Task: estimate the r2SCAN+U result for V6Mg11O26 (space group P-1, No. 2).
Answer: average volume per atom 11.7 A^3/atom

Q: What does r2SCAN+rVV10 give for Y5AsSe4 (space group Immm)?
A: The enthalpy of formation is -2.02 eV atom⁻¹.

Task: estimate the r2SCAN with independent particles and G0W0's gap, at 589 nm result for Ga2MgGeN4 (space group I-42m, No. 121).
Answer: optical birefringence at λ = 589 nm (provided ħω is below the direct bandgap) 0.018 and sub-direct-gap refractive index n(589 nm) 2.20

Q: What does DFT-r2SCAN give for Zn2Ag10La (space group Fmmm, No. 69)?
A: The magnetization M is 0.00 Bohr magnetons per atom.

Q: What does DFT-r2SCAN give for Fe2Co2Ge (space group R-3m)?
A: The magnetization M is 1.63 Bohr magnetons per atom.

Q: What does DFT-r2SCAN give for Ti3Pb2O8 (space group C2/m, No. 12)?
A: The ε∞ is 5.72.

Q: What does strained cells' levels (r2SCAN, without spin-orbit coupling) give for AgBaSeF (space group P4/nmm, No. 129) (temperature: 300, bands: hse06, carriers: electrons, doping: 19)?
A: The electron DP constant is 2.5 eV.

Q: What does DFT-r2SCAN give for Ga3Co4Ta (space group I4/mmm, No. 139)?
A: The bandwidth of hyperbolic dispersion is 0.00 eV, the chroma C* is 3, the lightness in CIE L*a*b* colour space is 74.3, the red–green coordinate a* is 1, the b* is -3 and the lowest of the three principal plasma energies is 2.22 eV.

Q: What does DFT-r2SCAN give for Tb3Ni4Si4 (space group Immm) (remark: 4f moments left out)?
A: The magnetization M is 0.00 Bohr magnetons per atom.

Q: What does DFT-r2SCAN give for a (110)-oriented Al2BeS4 surface (space group I-42m, No. 121)?
A: The surface energy is 0.65 J m⁻².

Q: What does r2SCAN, at 300 K with vibrations give for ordered Mg0.25Zn0.75Se (space group P-43m, No. 215)?
A: The r2SCAN volume at room temperature including vibrational effects is 23.81 A^3/atom.

Task: estimate the r2SCAN+rVV10 result for ZnCaF4 (space group I4_1/a, No. 88).
Answer: lowest optical phonon frequency at Γ 77 cm^-1 and max. Gamma-point phonon frequency (incl. LO/TO splitting) 528 cm^-1

Task: estimate the DFT-r2SCAN result for Ti2NbC (space group C2/m).
Answer: shear modulus 55 GPa and E 148 GPa

Q: What does rev-vdW-DF2 give for Bi2O6C4 (space group P-1, No. 2) (no spin)?
A: The calculated energy band gap is 1.69 eV.

Q: What does DFT-HSE06 give for BeAl2Te4 (space group I-4)?
A: The calculated smallest direct band-gap energy Eg,dir is 2.49 eV, the calculated band gap with SOC is 2.17 eV, the density is 4.70 g/cc and the energy relative to the most stable decomposition products is 11 meV/atom.

Task: estimate the r2SCAN, from the optical spectrum result for ordered W0.5Mo0.5 (space group Cmmm, No. 65).
Answer: free-carrier plasma energy 7.94 eV